DFT results

With DFT (r2SCAN), we obtain for Sn on Mg's site in MgO [Fm-3m] (neutral) a Sn-O bond length (6 nearest O atoms) of 2.30 Å and a spring constant along the Sn–O axis for each of the 6 nearest O atoms of 3.4 eV/Å². With hybrid DFT (HSE06), we obtain for Sn on Hf's site in monoclinic HfO2 [P21/c] (charge -2) a nearest-neighbor Sn–O distance of 2.11 Å, a bond-stretching force constant k between Sn and its nearest O neighbor of 5.8 eV/Å², a d(Sn–O) for the 2nd closest O atom of 2.14 Å, a bond-stretching force constant between tin and its 2nd closest oxygen atom of 4.3 eV/Å², an interatomic distance r(Sn–O) to the 3rd closest O atom of 2.26 Å and a spring constant for stretching between tin and the 3rd closest oxygen atom of 1.7 eV/Å².